{"compound": "WMoC", "space_group": "P2_1/c", "method": "PET-MAD-S 1.6 (machine-learned potential)", "remark": "without LO-TO splitting", "highest-frequency Γ mode without LO–TO splitting [cm^-1]": 687}
{"compound": "AlBP2", "space_group": "P3m1", "system": "Ge_B (site 3 of 3), substituted fraction x = 1/9", "method": "HSE06", "theoretical largest spacing between adjacent energy levels near the Fermi level [eV]": 0.371, "theoretical energy gap between occupied and unoccupied states [eV]": 0.000}